DFT results

[EAM (force field)] tetragonal Ta-Mo compound Ta2Mo in P4/nmm, no. 129 (remark: without LO-TO splitting): maximum zone-center phonon frequency (no LO-TO splitting) = 194 cm^-1
[r2SCAN] triclinic AuSe6Br2 in P-1, no. 2, Te_Br defect, 1 out of 6: near-Fermi-level density of states (DOS, window half-width ≈ 0.4 eV) = 0.249 states/eV per atom
[optB88-vdW] rhombohedral BiAsSe3 in R3m, no. 160: cell volume per atom = 26.5 Å3/atom
[PBEsol] rhombohedral Cs2RbAg3As2 (cesium rubidium silver arsenide) in R-3m, no. 166: effective mass of electrons = 0.44 m₀
[MACE-MPA-0 (machine-learned potential)] Nb in Im-3m, Al substituting for Nb, 1 in 32: energy of substitution = -0.54 eV
[HSE06] tetragonal NaCuC2 (sodium copper carbide) in P4/mmm, no. 123, (110) slab, d_slab = 15.8 Å: electron affinity = 3.60 eV
[PBEsol] LiCa3SbO6 in R-3c, Na substituting for Ca, 1 in 12: computed widest band gap in the vicinity of the Fermi level = 3.664 eV, computed energy gap between occupied and unoccupied states = 0.000 eV
[SCAN+rVV10] Ge2Si3C5 in Imm2, neutral C-on-Ge antisite (next to 2 C), 50-atom cell, from the pure elements (remark: doubtful: it includes the strain energy of another functional's geometry): formation enthalpy = 0.28 eV